Calculated properties

P4S5 (space group P21) by r²SCAN+rVV10 -> computed energy gap 2.50 eV
CsRb2NpF6 (space group C2/m) by r²SCAN -> absolute local spin moment on Np including SOC 3.31 μB, net spin moment with SOC 3.88 μB per formula unit
CaZrSe3 (space group P63/mmc) by r²SCAN+rVV10 -> ε1 at 633 nm 11, imaginary part of the relative permittivity at 633 nm 6.4
NaGeVSe3 (space group P21/m) by r²SCAN+rVV10 -> magnetization M 0.33 μB/atom
FrInTe (space group Cmcm) by r²SCAN+rVV10 -> plasma energy ħω_p 0.78 eV, square root of the mean-square Fermi velocity 5.14 ×10⁵ m/s, ρ·λ 465 ×10⁻¹⁶ Ω m², smallest intraband plasma frequency 0.21 eV, maximum plasma energy ħω_p 1.30 eV, electrical resistivity times electron mean free path (ρ·λ) for transport along the best axis 181 ×10⁻¹⁶ Ω m²
Ba3Al2Sn4 (space group C2/m) by r²SCAN -> resistivity × MFP, worst axis 357 ×10⁻¹⁶ Ω m²
C14H10O6U (space group C2/m) by r²SCAN+rVV10 -> U 6d electron count per atom (filled states) 1.7, occupied U 6d band center relative to the valence band maximum -4.09 eV, U 5f electron count per atom (filled states) 2.7, occupied U 5f band center relative to the valence band maximum -2.22 eV, H 1s electron count per atom (filled states) 0.7, occupied H 1s band center relative to the valence band maximum -5.17 eV
PmCuPBr (space group R-3m) by HSE06 (remark: 4f levels left out) -> computed energy gap 1.26 eV
Y2Pd6As3 (space group P-62m) by r²SCAN -> ε2^inter(0.5 eV) 70, ε2^inter(0.75 eV) 40, ε2^inter(1 eV) 31, ε2^inter(1.25 eV) 34, ε2^inter(1.5 eV) 26, ε2^inter(2 eV) 19
Ag5Zn2In2 (space group P-1) by r²SCAN -> volume-specific absorption cross-section σ_abs/V of a small sphere in H₂O (400–700 nm) 11 μm²/μm³, volume-specific absorption cross-section σ_abs/V of a small sphere in H₂O (700–1350 nm) 2.1 μm²/μm³
Ba2Pt6GaB (space group R-3m) by r²SCAN -> Ga 4p electron count per atom (filled states) 2.4, DOS-weighted average of E − EF over occupied Ga 4p states -3.30 eV, B 2p electron count per atom (filled states) 2.7, DOS-weighted average of E − EF over occupied B 2p states -4.71 eV
KSn3Cl7 (space group C2/m) by r²SCAN with spin–orbit coupling -> r²SCAN energy gap with spin-orbit interaction 2.58 eV
KAu2SbS4 (space group I222) by HSE06 -> computed min. direct gap 1.74 eV, computed band gap in the presence of spin-orbit coupling 1.65 eV, computed direct gap Eg,dir with spin-orbit coupling included 1.70 eV
TlScTe2 (space group R-3m) by r²SCAN+rVV10 -> average Tl Bader charge 0.49 e, average Sc Bader charge 1.69 e, average Te Bader charge -1.09 e
MgNi2O4 (space group I41/amd) by r²SCAN+U -> μ_0M_s 0.33 T
CaAg2Zn3 (space group P6/mmm) by r²SCAN -> wavelength of the reflectance dip 420 nm, reflectivity at the dip wavelength 47 %